Computed values

BrF5 → BrF4 + F (gas phase) was studied in r2SCAN-D4//ωB97X-D3(BJ) (remark: not checked against measurements), where its bond dissociation energy (BDE) at 0 K equals 2.37 eV.
Within r2SCAN + one-dimensional multiphonon theory with HSE06 coupling, As on the N site in beta-Si3N4 (N site type: 3 × Si at mean 1.74 Å, spin polarization 0 μB at q = 0 and 1 μB at q = -1) (remark: one charge is never the lowest (negative U); other routes probably dominate; such values missed their lab check badly, and real capture can be far faster) is found to have a direct multiphonon hole capture cross-section at 300 K, charge state -1 of 3.6e-24 cm².